AuNiMn2As2 (No. 115)
functional: DFT-r2SCAN
volume: 17 Å³ per atom

GaMnN2 (No. 122)
functional: DFT-r2SCAN
maximum atomic magnetic moment μ_max: 3.09 μB
μ_0M: 0.00 T
magnitude of the spin polarization at the Fermi level: 0.0 %

RuSbAs (Pmn21)
functional: DFT-HSE06
calculated band gap E_g: 0.8 eV

CsBiF4 (P-3m1)
functional: r2SCAN+rVV10
volume: 19 Å³ per atom

HgTl2Se4 (No. 122)
functional: r2SCAN+rVV10
calculated band gap E_g: 0.9 eV

AgRb2Cl3 (No. 62)
functional: HSEsol
calculated minimum direct energy gap: 4.36 eV
mass per unit volume: 3.58 g/cm^3
decomposition energy (negative if stable): -18 meV per atom

NiGdC2 (No. 38)
functional: DFT (LDA)
maximum atomic magnetic moment μ_max: 6.84 μB
μ_0M: 0.00 T
magnitude of the spin polarization at the Fermi level: 0.0 %
energy advantage of parallel spin alignment over the best alternative arrangement: -7 meV per magnetic atom

In2MgS4 (No. 164)
functional: DFT-r2SCAN
ε_elec from r2SCAN: 5.28

BiYBr6 (No. 12)
functional: DFT-HSE06
calculated band gap E_g: 3.7 eV

Co16W6Si7 (No. 225)
functional: DFT-r2SCAN
volume: 11 Å³ per atom

MnEuSi (No. 194)
functional: DFT-r2SCAN
shear modulus μ: 40 GPa
modulus of elasticity in tension: 96 GPa

AuPdNa (No. 74)
functional: DFT-r2SCAN
magnetic moment per atom: 0.0 Bohr magnetons per atom

Cu2TiAl (I4/mmm)
functional: DFT-r2SCAN
ΔH_f: -0.3 eV per atom

Li8Sr2Ga9 (R3m)
functional: DFT-r2SCAN
ΔH_f: -0.3 eV per atom

SnBaF6 (No. 194)
functional: DFT-PBE
ΔH_f: -3.1 eV per atom

MgCu2O2 (No. 92)
functional: DFT-HSE06
volume: 12 Å³ per atom